DFT results

monoclinic PrSbO4 (P2_1/c)
functional: r²SCAN
electronic permittivity: 4.15
ionic permittivity: 11.0
refractive index: 2.04
birefringence: 0.059
reflectance below the gap: 0.117
electronic polarisability: 9.94 Å³ per formula unit